Simulation summary

We ran PET-OMat-S (machine-learned potential) on Ti4NiAg in P4/mmm (+2% biaxial strain in the (110) plane, other dimensions held) and found that its energy relative to the unstrained structure is 10.19 meV atom⁻¹ and its mean biaxial stress (tension positive) is 4.862 GPa.

When Sc5PSe4 in I4/m, tetragonal (uniaxial [100] strain of -1.6%) is calculated with MACE-MPA-0 (machine-learned potential), the energy relative to the unstrained structure is 2.101 meV atom⁻¹ and the applied uniaxial stress (σ > 0 for tension) is -2.123 GPa.

When Cs3RhF6 in C2/m, monoclinic (uniaxial [010] strain of -1%) is calculated with SevenNet-0 (machine-learned potential), the energy relative to the unstrained structure is 0.129 meV atom⁻¹ and the applied uniaxial stress (σ > 0 for tension) is -0.188 GPa.

We ran GFN1-xTB (tight binding) on Pb4SnSe2Te3 in R-3m, rhombohedral (+0.75% isotropic strain within the (0001) plane) and found that its energy relative to the unstrained structure is 0.761 meV atom⁻¹ and its mean biaxial stress (tension positive) is 0.570 GPa.

We ran PET-OMat-S (machine-learned potential) on V2FeCo3 in C2, monoclinic (+4.5% biaxial strain in (001), no Poisson relaxation) and found that its energy relative to the unstrained structure is 62.51 meV atom⁻¹ and its mean biaxial stress (tension positive) is 18.34 GPa.

When YSc3In2N6 in Amm2, orthorhombic (-3.6% biaxial strain in (001), no Poisson relaxation) is calculated with PET-OMAD-S (machine-learned potential), the energy relative to the unstrained structure is 46.84 meV atom⁻¹ and the mean biaxial stress (tension positive) is -18.90 GPa.

When SrMg2Hg6 in Immm, orthorhombic (+3.6% biaxial strain in (001), no Poisson relaxation) is calculated with HSE06 (remark: doubtful), the energy relative to the unstrained structure is 14.74 meV atom⁻¹.

When Cs3Ag2I in P4/mmm, tetragonal (uniaxial [100] strain of -1.5%) is calculated with r²SCAN, the energy relative to the unstrained structure is 0.562 meV atom⁻¹ and the applied uniaxial stress (σ > 0 for tension) is -0.232 GPa.

We ran MACE-MPA-0 (machine-learned potential) on Co5CuTi6 in Cmmm (+2% biaxial strain in the (100) plane, other dimensions held) and found that its energy relative to the unstrained structure is 10.81 meV atom⁻¹ and its mean biaxial stress (tension positive) is 6.152 GPa.

We ran PET-OMat-S (machine-learned potential) on MgHf2Ni9 in P4/mmm, tetragonal (+0.8% isotropic strain within the (001) plane) and found that its energy relative to the unstrained structure is 1.034 meV atom⁻¹ and its mean biaxial stress (tension positive) is 1.625 GPa.

When Ta4Au in Fmmm, orthorhombic (+1.6% biaxial strain in (001), no Poisson relaxation) is calculated with MACE-MPA-0 (machine-learned potential), the energy relative to the unstrained structure is 11.63 meV atom⁻¹ and the mean biaxial stress (tension positive) is 6.225 GPa.

We ran r2SCAN+D3(BJ) on C10H10O2S2 in C2/c, monoclinic (-0.75% isotropic strain within the (010) plane) and found that its energy relative to the unstrained structure is 0.126 meV atom⁻¹ and its mean biaxial stress (tension positive) is -0.270 GPa.

We ran MACE-MPA-0 (machine-learned potential) on V2OH2F2 in C2/c, monoclinic (+3.6% [010]/[001] shear strain) and found that its energy relative to the unstrained structure is 1.615 meV atom⁻¹ and its shearing stress is 1.443 GPa.

When α-Ta2C in P-3m1 (+1.12% shear strain between [1-100] and [0001]) is calculated with r²SCAN, the energy relative to the unstrained structure is 0.779 meV atom⁻¹ and the shearing stress is 1.520 GPa.

We ran MEAM (force field) on Fe3Ni5 in R-3m (+1.6% biaxial strain in the (0001) plane, other dimensions held) and found that its energy relative to the unstrained structure is 7.527 meV atom⁻¹ and its mean biaxial stress (tension positive) is 6.345 GPa.

When digallium pentatelluride in Cmc21, orthorhombic (uniaxial [100] strain of -0.8%) is calculated with rev-vdW-DF2, the energy relative to the unstrained structure is 0.363 meV atom⁻¹ and the applied uniaxial stress (σ > 0 for tension) is -0.445 GPa.